r2SCAN+U+rVV10 gives K2CrSnBr6 (potassium chromium tin bromide) in P21/c a formation enthalpy of -1.32 eV/atom. DFT-r2SCAN predicts that AgCrHfS4 in P2 has a formation enthalpy of -1.17 eV/atom.